First-principles data

compound; symmetry; system; theory; maximum spin magnetic moment on a single atom [μB]
(110)-oriented cubic K3CrH6 surface; Fm-3m; 5.9 Å film; PBEsol; 2.215
(11-20)-oriented trigonal KGeVCl6 surface; P312; 6.5 Å film; TASK; 2.028
(11-20)-oriented rhombohedral FrOsF6 surface; R-3; 8.1 Å film; HSE06; 1.724
(110)-oriented orthorhombic TiVO4 surface; Pmc2_1; 10.4 Å film; r²SCAN; 0.926